Simulation summary

r²SCAN run on intermetallic Ta2Au (space group Fmmm, orthorhombic), Zr replacing Ta, 5.56% Zr-doped finished: lattice constant a = 3.697 Å, lattice constant b = 4.292 Å, lattice constant c = 13.39 Å, mean distance from the doped site to its 12 nearest neighbours = 2.967 Å, change in volume per atom = 0.825 %